First-principles data

At the PET-OMat-S (machine-learned potential) level, YNi$_2$Al$_2$(100) surface (I4/mmm) (4.0 Å film) shows a γ$_{surf}$ of 1.34 J m⁻². At the DFT-r2SCAN level, Ta$_4$WMo$_5$(110) surface (P4/mmm) (6.8 Å film) shows a γ$_{surf}$ of 3.11 J m⁻². At the r2SCAN+D3(BJ)-ATM level, Hg$_2$Zn$_3$Se$_3$Te$_2$(010) surface (Cm) (4.2 Å film) (remark: doubtful: it includes the strain energy of another functional's geometry) shows a γ$_{surf}$ of 0.30 J m⁻². At the DFT-HSE06 level, Tl$_2$MnSiSe$_4$(100) surface (I$\bar{4}$2m) (11.9 Å film) (remark: not the ground state) shows a γ$_{surf}$ of 0.14 J m⁻². According to HISS, the (100) surface of BaZnBiSb (I4/mmm) (6.8 Å film) (remark: doubtful: it includes the strain energy of another functional's geometry) has a γ$_{surf}$ of 0.62 J m⁻². At the MACE-MPA-0 (machine-learned potential) level, Nb$_4$VMn$_5$(110) surface (P4/mmm) (8.5 Å film) shows a γ$_{surf}$ of 1.98 J m⁻². According to DFT-PBEsol, Fe$_5$As(010) surface (Cmmm) (5.9 Å film) has a γ$_{surf}$ of 3.14 J m⁻². At the SevenNet-0 (machine-learned potential) level, Cd$_4$HgO$_5$(001) surface (I4/m) (9.4 Å film) shows a γ$_{surf}$ of 0.47 J m⁻². At the vdW-DF-cx+SOC level, Mn$_3$Sb$_2$(10$\bar{1}$1) surface (R$\bar{3}$m) (4.5 Å film) (remark: doubtful: it includes the strain energy of another functional's geometry) shows a γ$_{surf}$ of 1.04 J m⁻². At the DFT-PBEsol level, the (100) surface of HfCo2Al5 (I4/mmm) (3.9 Å film) shows a γ$_{surf}$ of 2.24 J m⁻². According to DFT-PBEsol, Ti$_3$Pd$_2$(101) surface (P4/mmm) (5.6 Å film) has a γ$_{surf}$ of 2.20 J m⁻². At the r2SCAN+rVV10 level, CaAlSiH(11$\bar{2}$0) surface (P3m1) (10.3 Å film) shows a γ$_{surf}$ of 1.15 J m⁻². According to HSEsol, the (010) surface of Hg2ZnS3 (Cmc21) (7.0 Å film) (remark: doubtful: it includes the strain energy of another functional's geometry) has a γ$_{surf}$ of 0.29 J m⁻². At the PET-OMat-S (machine-learned potential) level, Sr$_4$Ag(001) surface (I4/m) (8.1 Å film) shows a γ$_{surf}$ of 0.39 J m⁻². At the r2SCAN+SOC level, Cs$_2$SnCl$_4$Br$_2$(100) surface (I4/mmm) (11.3 Å film) (remark: doubtful: it includes the strain energy of another functional's geometry) shows a γ$_{surf}$ of 0.11 J m⁻². According to DFT (LDA), Cd$_2$SSe(001) surface (Pmmn) (7.8 Å film) (remark: doubtful: it includes the strain energy of another functional's geometry) has a γ$_{surf}$ of 0.63 J m⁻². According to LDA (VWN), Ag$_5$Cu(11$\bar{2}$0) surface (P$\bar{3}$m1) (8.5 Å film) (remark: doubtful: it includes the strain energy of another functional's geometry) has a γ$_{surf}$ of 1.33 J m⁻². According to DFT-r2SCAN, CsClF(110) surface (I4/mmm) (6.0 Å film) has a γ$_{surf}$ of 0.12 J m⁻². At the MACE-MPA-0 (machine-learned potential) level, Zr$_3$ZnIn$_2$(110) surface (P4/mmm) (6.5 Å film) shows a γ$_{surf}$ of 1.34 J m⁻². According to DFT-r2SCAN, HgSbTeI(010) surface (Cm) (10.6 Å film) has a γ$_{surf}$ of 0.32 J m⁻². At the PET-OMat-S (machine-learned potential) level, the (001) surface of Pt4Ag (C2/m) (12.0 Å film) shows a γ$_{surf}$ of 1.92 J m⁻². According to optB88-vdW, TaAl(001) surface (I4$_1$/amd) (10.7 Å film) (remark: doubtful: it includes the strain energy of another functional's geometry) has a γ$_{surf}$ of 1.92 J m⁻². At the DFT-HSE06 level, LiBaGaP$_2$(100) surface (C2/m) (10.8 Å film) shows a γ$_{surf}$ of 0.90 J m⁻². At the DFT-HSE06 level, the (010) surface of Zr2N2O (C2/m) (8.5 Å film) shows a γ$_{surf}$ of 1.27 J m⁻².